First-principles data

Formula & Space group & Theory & Remark & Result \\
\hline
film of Fd$\bar{3}$m Ti$_2$C(100) on P4/nmm BiOI(001) & - & r2SCAN+rVV10 & this method failed a lab check: work of separation & ideal work of separation (W$_{sep}$) 0.635 J/m^2 \\
vertical Mo$_{0.25}$W$_{0.75}$S$_2$/PtTeS heterostructure of monolayers & - & HSE06 with r2SCAN's spin-orbit shift & - & calculated bandgap of the bottom layer 1.23 eV; calculated bandgap of the top layer 2.05 eV \\
Fd$\bar{3}$m Ca$_2$Nb$_2$O$_7$(110)/Pnma GeS(001) heterostructure & - & r2SCAN+rVV10 with HSE06 band edges & - & band offset VBM(film) − VBM(substrate) -1.76 eV; band offset CBM(film) − CBM(substrate) -0.522 eV \\
BP(001)/HfSi$_2$ interface & - & r2SCAN with HSE06 band edges & this method failed a lab check: a barrier's change between two contacts on one III–V crystal; this method failed a lab check: a barrier's change between two nitrides or other such compounds on Si or Ge & barrier height Φ$_{Bn}$ 1.13 eV; barrier height Φ$_{Bp}$ 0.813 eV \\
Ta$_2$ZrN & P4/nmm, No. 129 & the RPA on formation and cohesion (on r2SCAN's orbitals) & from hcp Zr & ΔE$_f$^RPA -0.89 eV per atom \\
Sn$_2$Cd$_4$Sr & Cmmm, No. 65 & r2SCAN & - & ΔE$_f$ -0.25 eV per atom \\
film of Pbcn W$_2$C(010) on P6$_3$/mmc Ti$_2$AlC(0001) & - & r2SCAN+rVV10 & - & ideal work of separation (W$_{sep}$) 5.06 J/m^2; shortest interatomic distance across the interface 2.15 angstrom \\
I4/mmm In(101) on P63/mmc BN(0001) & - & r2SCAN+rVV10 & - & shortest interatomic distance across the interface 3.72 angstrom; dipole-induced potential shift at the interface 0.468 eV \\
Pnnm FeP$_2$(010)/Cmce BaSiN$_2$(010) heterostructure & - & r2SCAN+rVV10 with HSE06 band edges & - & band offset VBM(film) − VBM(substrate) -0.704 eV; band offset CBM(film) − CBM(substrate) -3.23 eV \\
I$\bar{4}$2d CuBS$_2$(110)/I4/mmm Na$_2$HgO$_2$(110) heterostructure & - & r2SCAN+rVV10 with HSE06 band edges & - & band offset VBM(film) − VBM(substrate) 1.40 eV; band offset CBM(film) − CBM(substrate) 1.34 eV \\
Fd$\bar{3}$m C(100)/Pmn2$_1$ Ag$_3$PSe$_4$(110) heterostructure & - & r2SCAN+rVV10 with HSE06 band edges & - & band offset VBM(film) − VBM(substrate) -0.838 eV; band offset CBM(film) − CBM(substrate) 3.14 eV \\
Fm$\bar{3}$m CaF$_2$(111)/P$\bar{3}$m1 CaZn$_2$P$_2$(0001) heterostructure & - & r2SCAN+rVV10 with HSE06 band edges & - & band offset VBM(film) − VBM(substrate) -5.69 eV; band offset CBM(film) − CBM(substrate) 2.31 eV \\
Pnma SnS(100) contacted by P6$_3$/mmc Cr$_2$AlC(0001) & - & r2SCAN+rVV10 with HSE06 band edges & this method failed a lab check: a barrier's change between two metals on one substrate & barrier height Φ$_{Bn}$ 0.899 eV; barrier height Φ$_{Bp}$ 0.329 eV \\
film of P6/mmm SrAg$_5$(10$\bar{1}$0) on F$\bar{4}$3m InP(100) & - & r2SCAN+rVV10 & - & shortest interatomic distance across the interface 2.53 angstrom; dipole-induced potential shift at the interface -0.829 eV \\
film of Fm$\bar{3}$m Au(100) on Pm$\bar{3}$m Na$_3$OCl(100) & - & r2SCAN+rVV10 & - & shortest interatomic distance across the interface 2.20 angstrom; dipole-induced potential shift at the interface 2.21 eV \\
film of P4$_1$2$_1$2 Ti$_5$Si$_4$(001) on Fm$\bar{3}$m TaN(100) & - & r2SCAN+rVV10 & - & ideal work of separation (W$_{sep}$) 2.99 J/m^2; shortest interatomic distance across the interface 1.96 angstrom; Φ(film) − Φ(substrate) 0.537 eV \\
film of Fm$\bar{3}$m Cu(111) on R$\bar{3}$m Ba$_3$V$_2$O$_8$(0001) & - & r2SCAN+rVV10 & this method failed a lab check: work of separation & ideal work of separation (W$_{sep}$) 0.407 J/m^2 \\
Pm-3m SrTiO3(110) on I4mm Pb2ZrTiO6(110) [perovskite (100)] & - & r2SCAN+rVV10 with HSE06 band edges & - & band offset VBM(film) − VBM(substrate) -1.72 eV \\
film of Fm$\bar{3}$m PbS(100) on I4$_1$/amd NbBO$_4$(110) & - & r2SCAN+rVV10 & - & ideal work of separation (W$_{sep}$) 0.303 J/m^2; shortest interatomic distance across the interface 2.84 angstrom; dipole-induced potential shift at the interface -1.17 eV \\
Ti on BeTe(110) & - & r2SCAN & - & interfacial energy σ 0.121 J/m^2 \\
film of AlNb on HfO$_2$ & - & r2SCAN with HSE06 band edges & a learned potential made the glass; doubtful & barrier height Φ$_{Bp}$ 4.23 eV \\
Pmn2$_1$ Cu$_3$PSe$_4$(010) contacted by Fm$\bar{3}$m Ag(111) & - & r2SCAN+rVV10 with HSE06 band edges & this method failed a lab check: a barrier's change between two metals on one substrate & barrier height Φ$_{Bn}$ 0.334 eV; barrier height Φ$_{Bp}$ 0.738 eV \\
R-3m Y2C(0001) on P63/mmc BaAgSb(10-10), fit 2 & - & r2SCAN+rVV10 with HSE06 band edges & this method failed a lab check: a barrier's change between two metals on one substrate & barrier height Φ$_{Bn}$ 0.485 eV; barrier height Φ$_{Bp}$ -0.130 eV \\
I$\bar{4}$2m Cu$_2$ZnGeSe$_4$(001)/Pnma SrZrO$_3$(010) heterostructure & - & r2SCAN+rVV10 with HSE06 band edges & - & band offset VBM(film) − VBM(substrate) 1.77 eV; band offset CBM(film) − CBM(substrate) -2.74 eV \\
Fm-3m Ac(111) on R-3m Y2C(0001) & - & r2SCAN+rVV10 & - & ideal work of separation (W$_{sep}$) 1.56 J/m^2; shortest interatomic distance across the interface 3.76 angstrom; Φ(film) − Φ(substrate) -0.906 eV \\
Pbcn FeAl3Si2(001) on P42/mnm GeO2(100), fit 2 & - & r2SCAN+rVV10 & - & shortest interatomic distance across the interface 1.78 angstrom; dipole-induced potential shift at the interface -1.17 eV \\
C2/c Nb$_2$O$_5$(100)/Fm$\bar{3}$m Rb$_2$S(111) heterostructure & - & r2SCAN+rVV10 with HSE06 band edges & - & band offset VBM(film) − VBM(substrate) -3.43 eV; band offset CBM(film) − CBM(substrate) -2.28 eV \\
SrCu2O2 & I41/amd & r2SCAN & - & ΔE$_f$ -1.52 eV per atom \\
I$\bar{4}$2d AgGaS$_2$(103)/I$\bar{4}$2m Ag$_2$ZnSnS$_4$(103) heterostructure & - & r2SCAN+rVV10 with HSE06 band edges & - & band offset VBM(film) − VBM(substrate) -0.220 eV; band offset CBM(film) − CBM(substrate) 0.726 eV \\
P2$_1$/m HfSe$_3$(101)/Pbca ZnSb(100) heterostructure & - & r2SCAN+rVV10 with HSE06 band edges & - & band offset VBM(film) − VBM(substrate) -0.172 eV \\
Pmc2$_1$ ScAlN$_2$(010) [wurtzite (10-10)]/Fd$\bar{3}$m Ge(110) heterostructure, fit 2 & - & r2SCAN+rVV10 with HSE06 band edges & - & band offset VBM(film) − VBM(substrate) -1.91 eV; band offset CBM(film) − CBM(substrate) 1.63 eV \\
film of P6$_3$/mmc Hf(0001) on R$\bar{3}$ La$_4$Ti$_3$O$_{12}$(0001) & - & r2SCAN+rVV10 & this method failed a lab check: work of separation & ideal work of separation (W$_{sep}$) 2.49 J/m^2 \\